Computed values

| compound | space group | theory | maximum phonon energy [meV] |
|---|---|---|---|
| orthorhombic RhMoP | Pnma | DFT-r2SCAN | 57 |